Calculated properties

We ran r2SCAN molecular dynamics on the recoil ejection of H from the surface of clean Si(100)-p(2×2) buckled-dimer surface after addition of 1.7 HF per nm² (single trajectory, H bonded to 1 surface Si atom and 0.07 Å lower than the highest atom, given 3.681 eV of kinetic energy along the outward normal, 1.18 nm² supercell, T = 0 K) and found that its peak retarding force on the recoiling hydrogen atom is 2.94 eV/Å, its outward z-displacement of H at max. force is 0.53 Å, its ejection angle from the surface normal as the H clears the surface is 27 deg, its lateral kinetic energy of the H atom as it clears the surface is 0.05 eV, its slab kinetic energy at the moment of H escape is 0.03 eV and its Δr_max of the slab atoms as the ejected H comes clear is 0.07 Å. When the recoil ejection of H from the surface of α-cristobalite SiO2(101) with 4.9 OCH3 per nm² (PKA: outermost H with 1 H–C bond to the surface, E_PKA = 4.96 eV, direction: outward normal, cell: 1.63 nm², temperature: 0 K, one trajectory) is calculated with r2SCAN molecular dynamics, the peak retarding force on the recoiling hydrogen atom is 4.44 eV/Å, the outward z-displacement of H at max. force is 0.44 Å, the ejection angle from the surface normal as the H clears the surface is 20 deg, the lateral kinetic energy of the H atom as it clears the surface is 0.03 eV, the slab kinetic energy at the moment of H escape is 0.33 eV and the Δr_max of the slab atoms as the ejected H comes clear is 1.18 Å.